Simulation summary

[rev-vdW-DF2] SnSeTe (P-3m1): volume per atom = 28.1 Å³/atom
[MACE-MPA-0 (machine-learned potential)] hexagonal MgSiB₄ (#191): volume per atom = 8.9 Å³/atom